{"compound": "Ti3WC4", "space_group": "R-3m, No. 166", "method": "SevenNet-0 (machine-learned potential)", "E_f [eV atom⁻¹]": -0.7}